{"formula": "rock-salt sodium iodide", "case": "(1 1 0) surface plane, slab thickness = 11.3 Å", "xc": "r2SCAN meta-GGA", "surface energy [J/m2]": 0.24}
{"formula": "η-AuSn4", "sg": "Ccce", "case": "(001) surface, 13.1 Å film", "xc": "r2SCAN+rVV10", "remark": "doubtful: it includes the strain energy of another functional's geometry", "surface energy [J/m2]": 0.68}
{"formula": "ordered Ta0.5Nb0.5P", "sg": "Imm2", "case": "(1 0 0) surface plane, slab thickness = 10.0 Å", "xc": "DFT (PBE)", "surface energy [J/m2]": 2.43}
{"formula": "β-trisilicon tetranitride", "case": "(0001) surface plane, slab thickness = 7.3 Å", "xc": "non-SCC DFTB (tight binding)", "surface energy [J/m2]": 1.63, "observed": "Si3N4 (phase not stated): mean surface energy 1.8 J/m² (clean powder surface)"}
{"formula": "ZnSiSb2", "sg": "R3m", "case": "(11-20) surface, 6.4 Å film", "xc": "PET-OMAD-S (machine-learned potential)", "surface energy [J/m2]": 0.43}
{"formula": "LiBiSeTe", "sg": "Pmn21", "case": "(100) surface, 4.4 Å film", "xc": "rev-vdW-DF2", "remark": "doubtful: it includes the strain energy of another functional's geometry", "surface energy [J/m2]": 0.26}
{"formula": "wurtzite indium monoantimonide", "sg": "P63mc", "case": "(11-20) surface plane, slab thickness = 9.1 Å", "xc": "MACE-MPA-0 (machine-learned potential)", "surface energy [J/m2]": 0.35}
{"formula": "full-Heusler MnRh2Ge", "case": "(1 1 0) surface plane, slab thickness = 4.3 Å", "xc": "CHGNet 0.3.0 (machine-learned potential)", "surface energy [J/m2]": 0.83}
{"formula": "ordered Zr0.5Hf0.5N", "sg": "P4/mmm", "case": "(1 1 0) surface plane, slab thickness = 4.5 Å", "xc": "DFT (PBEsol)", "surface energy [J/m2]": 1.71}
{"formula": "zinc-blende GaN", "sg": "F-43m", "case": "(110) surface, 4.8 Å film", "xc": "r2SCAN meta-GGA", "remark": "doubtful: it includes the strain energy of another functional's geometry", "surface energy [J/m2]": 2.23}
{"formula": "ilmenite-type zinc metagermanate", "case": "(11-20) surface plane, slab thickness = 7.5 Å", "xc": "r2SCAN meta-GGA", "surface energy [J/m2]": 1.31}
{"formula": "marcasite iron ditelluride", "case": "(0 0 1) surface plane, slab thickness = 9.6 Å", "xc": "SevenNet-0 (machine-learned potential)", "surface energy [J/m2]": 0.86}
{"formula": "Ni1 Te2 Zn1", "sg": "P-3m1", "case": "(10-10) surface plane, slab thickness = 11.0 Å", "xc": "PET-OMat-S (machine-learned potential)", "surface energy [J/m2]": 0.18}
{"formula": "Al1 Ga1 In1 Sb3", "sg": "P3m1", "case": "(11-20) surface plane, slab thickness = 4.4 Å", "xc": "SCAN", "remark": "doubtful: it includes the strain energy of another functional's geometry", "surface energy [J/m2]": 0.46}
{"formula": "thortveitite-type cadmium diarsenate", "case": "(1 1 0) surface plane, slab thickness = 10.9 Å", "xc": "DFT (PBE)", "remark": "doubtful: it includes the strain energy of another functional's geometry", "surface energy [J/m2]": 0.44}
{"formula": "hexagonal trisodium phosphide", "case": "(0001) surface plane, slab thickness = 13.2 Å", "xc": "r2SCAN meta-GGA", "remark": "doubtful: it includes the strain energy of another functional's geometry", "surface energy [J/m2]": 0.38}
{"formula": "RuIrNiCu", "sg": "Pmm2", "case": "(110) surface, 4.4 Å film", "xc": "DFT-LDA", "remark": "doubtful: it includes the strain energy of another functional's geometry", "surface energy [J/m2]": 2.84}
{"formula": "trilithium bismuthide (Li3Bi)", "sg": "P63/mmc", "case": "(0001) surface plane, slab thickness = 8.5 Å", "xc": "DFT (PBE)", "surface energy [J/m2]": 0.32}
{"formula": "θ-Al2O3", "sg": "C2/m", "case": "(110) surface, 5.7 Å film", "xc": "DFT (PBEsol)", "remark": "doubtful: it includes the strain energy of another functional's geometry", "surface energy [J/m2]": 1.78, "observed": "Al2O3 (phase not stated): mean surface energy 0.905 J/m² (face)"}
{"formula": "C1 O2 Ti2", "sg": "I-4m2", "case": "(1 0 0) surface plane, slab thickness = 9.8 Å", "xc": "DFT-LDA", "remark": "doubtful: it includes the strain energy of another functional's geometry", "surface energy [J/m2]": 1.24}
{"formula": "Ba1 Pt1 Sb1", "sg": "P-6m2", "case": "(11-20) surface plane, slab thickness = 4.6 Å", "xc": "PET-MAD-S 1.6 (machine-learned potential)", "surface energy [J/m2]": 0.68}
{"formula": "As2 Ca1 Ga2", "sg": "R-3m", "case": "(11-20) surface plane, slab thickness = 6.1 Å", "xc": "MACE-MPA-0 (machine-learned potential)", "surface energy [J/m2]": 0.66}
{"formula": "ordered Ga0.4Al0.6P", "sg": "Cm", "case": "(0 1 0) surface plane, slab thickness = 7.7 Å", "xc": "r2SCAN meta-GGA", "surface energy [J/m2]": 0.98}
{"formula": "CuAl2", "sg": "Cmmm", "case": "(010) surface, 17.4 Å film", "xc": "DFT-LDA", "remark": "doubtful: it includes the strain energy of another functional's geometry", "surface energy [J/m2]": 1.33}